crystal, system, functional, remark, result
IrCl3 adsorbed on Ir(111) precovered with 9.7 O per nm², 1.03 nm² cell, RPBE//rev-vdW-DF2, "the same calculation in rev-vdW-DF2 missed its lab check on clean surfaces; the layer rearranges into a higher form than its reference, and a lower one may exist; the search may have missed a lower arrangement of the layer", adsorption energy E_ads (negative = bound) -0.85 eV
CO2 on CO-precovered Rh(211) (9.4 CO/nm²), simulation cell of 1.07 nm² in the surface plane, r2SCAN+rVV10//rev-vdW-DF2, the same calculation in rev-vdW-DF2 missed its lab check on clean surfaces; the slab's lower magnetic state isn't used, adsorption energy E_ads (negative = bound) -0.27 eV
HCN adsorbed on Al-terminated θ-CuAl2(001) precovered with 8.2 N per nm², 1.46 nm² cell, RPBE//rev-vdW-DF2, "the same calculation in rev-vdW-DF2 missed its lab check on clean surfaces; the surface itself rearranges; the layer rearranges into a higher form than its reference, and a lower one may exist; the layer has a lower arrangement that the search missed; the search may have missed a lower arrangement of the layer; may include a further rebuilding of the surface", adsorption energy E_ads (negative = bound) -1.44 eV; ΔΔE_ads vs. clean surface (positive = weaker binding) -0.34 eV
O2 adsorbed on bare Ni(100), "coverage 1.04 per nm², intact", RPBE, "the same calculation in r2SCAN+rVV10 missed its lab check; at best metastable, as a reacted form is lower in r2SCAN+rVV10", adsorption energy (negative if bound) -0.41 eV